DFT results

With r2SCAN+rVV10, we obtain for a (112̄0)-oriented Y₂TeS surface (R3m) (t_film = 4.0 Å) a surface formation energy of 1.01 J/m².
With HSE06, we obtain for the (101̄0) facet of MgScPd₄Ga₂ intermetallic (R3̄m) (t_film = 3.8 Å) a DOS near E_F (about ±0.2 eV) of 0.348 states/eV per atom.
With LDA, we obtain for a substitutional Cu impurity at the Au site (Cu_{Au}) in Ta₄AuSiC₂ (P6̄m2) (1 in every 4 substituted) a DOS near E_F (about ±0.4 eV) of 0.441 states/eV per atom.
With HSE06, we obtain for LaBi3In4O12 (Pm) a mean Bi–neighbor distance (8 nearest neighbors) of 2.609 angstrom and a mean La–neighbor distance (8 nearest neighbors) of 2.577 angstrom.
Calculations on the (001) surface of LaSbO4 (I41/a) (8.7 Å film) with HSE06 yield a calculated smallest valence-to-conduction band gap at the same k-point of 4.657 eV.
Calculations on the (010) facet of magnesium cadmium zinc telluride MgCdZn₃Te₅ (Cm) (t_film = 8.8 Å) with HISS+SOC yield a calculated smallest valence-to-conduction band gap at the same k-point of 2.827 eV.
Calculations on the (101̄0) facet of Mg₃ZrCu₄ intermetallic (R3̄m) (t_film = 6.4 Å) with PBEsol yield a workfunction of 3.66 eV.
With r2SCAN+rVV10, we obtain for Fe substituting for Co (site 1 of 2) in Co3NiSi8 (P4/mmm) (1 in 12) a ΔE_sub of 0.90 eV.
With r²SCAN, we obtain for the (010) facet of Mn₂Fe₂Co intermetallic (Fmmm) (t_film = 5.9 Å) (remark: doubtful) a surface formation energy of 1.89 J/m².
Calculations on the magnesium manganese sulfide Mg₅MnS₆ (C2/m) with PBEsol yield a Hill-averaged shear modulus G_H of 52.77 GPa, a Young's modulus E in the Hill approximation of 129.8 GPa, a largest on-site spin moment of 4.329 μB and a ν_VRH of 0.230.
With PET-OMat-S (machine-learned potential), we obtain for K₂Na₂SeTe (P4mm) a K_0 of 18 GPa.
Calculations on Pd₇In intermetallic (I4/mmm) with r²SCAN yield a formation energy of -0.26 eV/atom.
With r²SCAN, we obtain for a substitutional Cl impurity at the O site (Cl_{O}) in Y₅Ge₃O (P6₃/mcm) (1 in every 4 substituted) an a-axis length of 8.462 angstrom, a cell length c of 6.396 angstrom, a mean distance between the dopant and its 6 nearest neighbours of 2.765 angstrom and a volumetric strain based on volume per atom of 2.435 %.
Calculations on a substitutional As impurity at the N site (As_{N}) (site 2 of 2) in orthorhombic BeSiN₂ (Pna2₁) (1 in every 32 substituted) with r2SCAN0 yield a calculated widest gap in the density of states around E_F of 5.939 eV and a calculated HOMO-LUMO energy gap ΔE_HL of 5.939 eV.
With HSE06, we obtain for the (100) facet of titanium niobium germanide Ti₂NbGe₂ (P4/mbm) (t_film = 6.8 Å) a calculated E_g of 0.00 eV.
With HSE06, we obtain for the (110) facet of Y₂RuNi intermetallic (Fm3̄m) (t_film = 7.1 Å) (remark: doubtful) a DOS near E_F (about ±0.2 eV) of 0.469 states/eV per atom.